{"compound": "BaGdZn2Ge2", "space_group": "P-3m1", "method": "r2SCAN", "total magnetic moment per atom [Bohr magnetons per atom]": 1.3}
{"compound": "SrCu2GeS4", "space_group": "I-42m, No. 121", "method": "r2SCAN", "total magnetic moment per atom [Bohr magnetons per atom]": 0.0}
{"compound": "monoclinic GaAlO3", "space_group": "C2/m, No. 12", "method": "r2SCAN", "total magnetic moment per atom [Bohr magnetons per atom]": 0.0}
{"compound": "aphthitalite (K1.5Na0.5SO4)", "method": "r2SCAN", "total magnetic moment per atom [Bohr magnetons per atom]": 0.0}
{"compound": "AuScO2", "space_group": "P63/mmc", "method": "r2SCAN", "total magnetic moment per atom [Bohr magnetons per atom]": 0.0}
{"compound": "BiTeSe4", "space_group": "P2/m, No. 10", "method": "rev-vdW-DF2", "total magnetic moment per atom [Bohr magnetons per atom]": 0.0}
{"compound": "Gd2PtGe2", "space_group": "C2/m", "method": "r2SCAN", "remark": "the magnetic order is undecided", "total magnetic moment per atom [Bohr magnetons per atom]": 0.0}
{"compound": "Ti6BAs2", "space_group": "P-62m, No. 189", "method": "r2SCAN", "total magnetic moment per atom [Bohr magnetons per atom]": 0.0}
{"compound": "thallium chromium telluride Tl2Cr3Te6", "space_group": "C2/m, No. 12", "method": "r²SCAN+rVV10", "remark": "the magnetic order is undecided", "total magnetic moment per atom [Bohr magnetons per atom]": 0.8}
{"compound": "indium tin telluride InSn4Te5", "space_group": "R-3m, No. 166", "method": "r2SCAN", "total magnetic moment per atom [Bohr magnetons per atom]": 0.0}
{"compound": "calcium neodymium ruthenium oxide Ca2NdRuO6", "space_group": "Pc, No. 7", "method": "r²SCAN+rVV10", "remark": "4f moments left out", "total magnetic moment per atom [Bohr magnetons per atom]": 0.0}
{"compound": "AgBSe2", "space_group": "I-42d, No. 122", "method": "HSE06+D3", "total magnetic moment per atom [Bohr magnetons per atom]": 0.0}
{"compound": "yttrium zirconium nitride YZr2N3", "space_group": "P-3m1, No. 164", "method": "r2SCAN", "total magnetic moment per atom [Bohr magnetons per atom]": 0.0}
{"compound": "BaGd2O4", "space_group": "Pnma", "method": "r2SCAN", "total magnetic moment per atom [Bohr magnetons per atom]": 0.0}
{"compound": "strontium gallium oxide SrGa4O7", "space_group": "C2/c, No. 15", "method": "r2SCAN", "total magnetic moment per atom [Bohr magnetons per atom]": 0.0}
{"compound": "Sr2Pb2CuFeO6", "space_group": "Pnc2, No. 30", "method": "HSE06", "total magnetic moment per atom [Bohr magnetons per atom]": 0.0}